Computed values

According to PBEsol, In2GaAl2Sb5 (space group I-4m2) (remark: without LO-TO splitting) has a highest zone-center phonon of 318 cm-1.
At the PBEsol level, the (100) face of Zr₂Ta₃Ge₄ (space group No. 14) (film thickness 13.0 Å) shows a density of states within about 0.2 eV of the Fermi level of 0.443 states/eV per atom.